Calculated properties

Al₃P₂As [I4̄m2, #119], (100) surface plane, 9.9 Å thin film | r2SCAN+D3(BJ) | CBM depth below vacuum: 4.59 eV
ordered Si₀.₅Ge₀.₅ [Imm2, #44], (100) surface plane, 5.9 Å film with H-terminated surfaces | DFT-PBE | CBM depth below vacuum: 3.15 eV
hexagonal LiI, (101̄0) surface plane, 7.9 Å thin film | DFT-HSE06 | CBM depth below vacuum: 1.88 eV; vs observed: LiI (Fm-3m): electron affinity 1.4 eV
HfO2 [Pca21], (100) surface, 10.4 Å film | HSE06@PBE | CBM depth below vacuum: 2.51 eV; vs observed: HfO2 (phase not stated): electron affinity 2.7 eV
3R-WS2 [R3m], sheet, 1 layer | DFT (LDA) | CBM depth below vacuum: 3.95 eV
PbI₂ [P6₃mc, #186], two-dimensional crystal, layer count 2 | RPBE+D3 | CBM depth below vacuum: 3.33 eV
WSeTe [P6₃mc, #186], two-dimensional crystal, layer count 3 | rVV10 (remark: doubtful) | CBM depth below vacuum: 3.43 eV
chalcostibite CuSbS₂, (100) surface plane, 15.0 Å thin film | DFT-PBEsol | CBM depth below vacuum: 4.88 eV; vs observed: CuSbS2 (Pnma): electron affinity 3.43 eV (XPS)
wurtzite ZnTe, (112̄0) surface plane, 8.7 Å thin film | PBE+D3 | CBM depth below vacuum: 3.01 eV; vs observed: ZnTe (F-43m): electron affinity 3.5 eV (approximate value)
AlSb [F-43m], (110) surface, 17.4 Å film | SCAN | CBM depth below vacuum: 4.24 eV; vs observed: electron affinity 3.65 eV (single crystal, (110) face, photoelectric threshold minus gap)
WSTe [R3m, #160], two-dimensional crystal, layer count 2 | r2SCAN+D3(BJ) (remark: doubtful) | CBM depth below vacuum: 3.08 eV
ordered GaAs₀.₅Sb₀.₅ [Pmc2₁, #26], (010) surface plane, 14.6 Å thin film | vdW-DF-cx | CBM depth below vacuum: 4.16 eV
MgZn₂Te₃ [P3m1, #156], (112̄0) surface plane, 8.7 Å thin film | PBE+D3(BJ) | CBM depth below vacuum: 3.33 eV
Pb3CdTe4 [R-3m], (11-20) surface, 11.2 Å film | DFT-PBE | CBM depth below vacuum: 3.75 eV
Sn₂H, two-dimensional crystal | DFT-PBE | CBM depth below vacuum: 4.26 eV
LaYO3 [P3m1], (11-20) surface, 7.6 Å film | DFT-PBE | CBM depth below vacuum: 1.39 eV
ZnGeN₂ [P2₁/c, #14], (010) surface plane, 12.7 Å thin film | HSE06@PBE | CBM depth below vacuum: 3.91 eV
AuGaTe₂ [R3m, #160], (112̄0) surface plane, 9.1 Å thin film | DFT-PBEsol | CBM depth below vacuum: 4.40 eV
CdTeMoO6 [P-421m], sheet, 2 layers | PBE+D3(BJ) | CBM depth below vacuum: 4.93 eV
NaBiTe2 [R3m], (11-20) surface, 10.5 Å film | PBE0@PBE | CBM depth below vacuum: 3.56 eV
In₂AlNAs₂ [Imm2, #44], (100) surface plane, 5.8 Å thin film | DFT-PBEsol | CBM depth below vacuum: 4.53 eV
MnCoF₄, (100) surface slab, ~10 Å slab cut parallel to {110} of the tetragonal parent structure, with H occupying the outermost F sites | PBE+U | CBM depth below vacuum: 3.55 eV
alpha-quartz SiO₂, (0001) surface plane, 9.2 Å thin film | DFT-PBE | CBM depth below vacuum: 4.77 eV; vs observed: SiO2 (amorphous): electron affinity 0.9 eV (298 K)
HfS₃, two-dimensional crystal | rev-vdW-DF2 | CBM depth below vacuum: 5.03 eV